crystal, system, theory, remark, result
aqueous oxidation of the Si-C bond of SiF3-CH3 (a cluster model of a low-k organosilicate) by H2O2 with F⁻, "extra explicit H2O: 3, etchant: 1 M and preassociated, oxidation: multistep", ωB97M-V/C-PCM//B3LYP-D4, this method missed its lab check, "Gibbs energy of the reactant complex relative to the separated reactants (25 °C) 30.2 kJ/mol; Gibbs energy of the first transition state relative to the separated reactants (Si-O forms and H transfer, 25 °C) 36.0 kJ/mol; Gibbs energy of the intermediate relative to the separated reactants (adduct, 25 °C) 25.8 kJ/mol; Gibbs energy of the product complex relative to the separated reactants (25 °C) -358.9 kJ/mol"
"solution-phase Si-Si bond oxidation of SiH2(SiH3)-SiH3 (Si cluster model, oxidizer: HOCl, solvent: water)", "oxidation by a one-step mechanism, 1 mol dm⁻³ etchant, 3 explicit water molecules added", LC-ωPBE-D3(BJ)/SMD//B3LYP-D4, this method missed its lab check, "Gibbs energy of the reactant complex relative to the separated reactants (25 °C) 28.7 kJ/mol; Gibbs energy of the transition state relative to the separated reactants (2 Si-O bonds form, Si-Si breaks, O-Cl breaks and 2 H transfers, 25 °C) 131.5 kJ/mol; Gibbs energy of the product complex relative to the separated reactants (25 °C) -387.2 kJ/mol"
reaction of the OH⁻ anion with Si(OH)F2–OSiH3 (model compound for SiO2) that cleaves the Si–O linkage in water, "3 additional explicit water molecules, 1 M etchant, associative mechanism", ωB97M-V/C-PCM//B3LYP-D4, this method missed its lab check, "Gibbs energy of the reactant complex relative to the separated reactants (25 °C) -41.4 kJ/mol; Gibbs energy of the first transition state relative to the separated reactants (Si-O forms and 2 H transfers, 25 °C) 10.9 kJ/mol; Gibbs energy of the intermediate relative to the separated reactants (adduct, 25 °C) -60.8 kJ/mol; Gibbs energy of the second transition state relative to the separated reactants (Si-O breaks, 25 °C) -4.4 kJ/mol; Gibbs energy of the product complex relative to the separated reactants (25 °C) -50.0 kJ/mol"
cleavage of the Si–N bond of the silicon nitride cluster model Si(NHSiH3)(NH2)2-NHSiH3 by HF in aqueous solution, "3 additional explicit water molecules, 1 M etchant, associative mechanism", LC-ωPBE-D3(BJ)/SMD//B3LYP-D4, this method missed its lab check, "Gibbs energy of the reactant complex relative to the separated reactants (25 °C) -3.2 kJ/mol; Gibbs energy of the first transition state relative to the separated reactants (Si-F forms, 25 °C) 15.6 kJ/mol; Gibbs energy of the first intermediate relative to the separated reactants (adduct, 25 °C) -45.0 kJ/mol; Gibbs energy of the second intermediate relative to the separated reactants (adduct, 25 °C) 17.3 kJ/mol; Gibbs energy of the third intermediate relative to the separated reactants (adduct, 25 °C) -5.4 kJ/mol; Gibbs energy of the product complex relative to the separated reactants (25 °C) -70.1 kJ/mol"
NH3-facilitated water attack on cluster-modeled MoO3 (MoO2(OH)-OMoO2OH) with Mo-O bond rupture in an aqueous medium, "3 extra explicit H2O, [etchant] = 1 M, hydrolysis pathway", ωB97M-V/C-PCM//B3LYP-D4, "this method missed its lab check; includes the metal's uptake of water; the metal may hold too few waters; forms with a further bridge, which can be much lower, were left out", "Gibbs energy of the reactant complex relative to the separated reactants (25 °C) -63.1 kJ/mol; Gibbs energy of the transition state relative to the separated reactants (Mo-O breaks and H transfer, 25 °C) -34.0 kJ/mol; Gibbs energy of the product complex relative to the separated reactants (25 °C) -36.0 kJ/mol"
"Si-Ge scission by HF with HCl (aqueous, SiGe modeled as the cluster Si(GeH3)(OH)2-GeH3)", "3 additional explicit water molecules, 1 M preassociated etchant, associative pathway", ωB97M-V/C-PCM//B3LYP-D4, this method missed its lab check, "Gibbs energy of the reactant complex relative to the separated reactants (25 °C) 19.3 kJ/mol; Gibbs energy of the first transition state relative to the separated reactants (Si-F forms and H transfer, 25 °C) 73.5 kJ/mol; Gibbs energy of the first intermediate relative to the separated reactants (adduct, 25 °C) 66.2 kJ/mol; Gibbs energy of the second transition state relative to the separated reactants (Si-Ge breaks, 25 °C) 82.1 kJ/mol; Gibbs energy of the second intermediate relative to the separated reactants (with the bond broken and a new group on the center, 25 °C) 68.9 kJ/mol; Gibbs energy of the product complex relative to the separated reactants (25 °C) -93.3 kJ/mol"
the aqueous cleavage of the In-As bond of InCl2(H2O)-AsH2 (a cluster model of InAs) by water, "3 further explicit waters, in pure water, hydrolysis", r2SCAN-D4/SMD//B3LYP-D4, this method missed its lab check; includes the metal's uptake of water; the metal may hold too few waters, "Gibbs energy of the reactant complex relative to the separated reactants (25 °C) 1.7 kJ/mol; Gibbs energy of the first transition state relative to the separated reactants (H transfer, 25 °C) 73.1 kJ/mol; Gibbs energy of the intermediate relative to the separated reactants (with the bond whole and no new group other than water on the metal, 25 °C) 34.7 kJ/mol; Gibbs energy of the second transition state relative to the separated reactants (In-As breaks, 25 °C) 47.3 kJ/mol; Gibbs energy of the product complex relative to the separated reactants (25 °C) 42.9 kJ/mol"
"aqueous cleavage of the Zn-O bond of Zn(OH)(H2O)2-OSn(OH)3 (a cluster model of an oxide of In, Ga, Zn or Sn, such as IGZO or ITO) by acid hydrolysis with H3O⁺", "3 extra explicit H2O, [etchant] = 1 M, hydrolysis pathway", LC-ωPBE-D3(BJ)/SMD//B3LYP-D4, "this method missed its lab check; a structure keeps a stray imaginary mode; includes the metal's uptake of water; the metal may hold too few waters; forms with a further bridge, which can be much lower, were left out", Gibbs energy of the reactant complex relative to the separated reactants (25 °C) -119.9 kJ/mol